crystal  space group  case  method  result
β-MoB (100) surface  -  film thickness 9.4 Å  HSE06 hybrid DFT  DOS near EF (about ±0.2 eV) 0.383 states/eV per atom
Sc₃NiAl₃Si₂  -  slab cut parallel to the (10-10) plane, ≈11-Å-thick layer with the outermost Sc substituted by Ti, indices in the ordered crystal's lattice basis  DFT-LDA  DOS near EF (about ±0.2 eV) 0.584 states/eV per atom
hexagonal VCoSi (11-20) surface  P6₃mc, No. 186  film thickness 3.9 Å  DFT (PBEsol)  DOS near EF (about ±0.2 eV) 1.049 states/eV per atom
orthorhombic ZrTiN (100) surface  Pmn2₁, No. 31  film thickness 7.9 Å  DFT (PBEsol)  DOS near EF (about ±0.2 eV) 0.904 states/eV per atom
cubic Pd₆Zn₂B  Fm-3m, No. 225  -  DFT (PBEsol)  DOS near EF (about ±0.2 eV) 0.531 states/eV per atom; Voigt–Reuss–Hill shear modulus 52.49 GPa; Young's modulus (Voigt–Reuss–Hill average) 143.6 GPa; elastic stiffness c11 229.0 GPa; elastic stiffness c12 156.6 GPa; elastic stiffness c44 67.35 GPa
Pt4In  Imma  (001) surface, 20.8 Å film  SOGGA  DOS near EF (about ±0.2 eV) 0.781 states/eV per atom
TaRu  -  slab cut parallel to the (010) plane, t ≈ 10 Å, outermost Ru atoms replaced with Co  HSE12s  DOS near EF (about ±0.2 eV) 0.445 states/eV per atom; spin polarisation in the vicinity of the Fermi level -3.66 %; largest local spin magnetic moment μ_spin 1.835 Bohr magnetons
hexagonal Hf₄C₂AsTe (11-20) surface  P-6m2, No. 187  film thickness 3.4 Å  DFT (PBEsol)  DOS near EF (about ±0.2 eV) 0.587 states/eV per atom
tetragonal MnPdGa₂ (110) surface  P4/mmm, No. 123  film thickness 5.9 Å  HSE12s  DOS near EF (about ±0.2 eV) 0.324 states/eV per atom; spin polarisation in the vicinity of the Fermi level -28.28 %; largest local spin magnetic moment μ_spin 4.365 Bohr magnetons
monoclinic Zr₄Zn₂S (100) surface  C2/m, No. 12  film thickness 13.3 Å  DFT-LDA  DOS near EF (about ±0.2 eV) 1.182 states/eV per atom
Hf3GaN  Cmcm  -  HSE06 hybrid DFT  DOS near EF (about ±0.2 eV) 0.379 states/eV per atom
MgNi4Ga3  R-3m  (10-10) surface, 5.9 Å film  DFT-LDA  DOS near EF (about ±0.2 eV) 0.602 states/eV per atom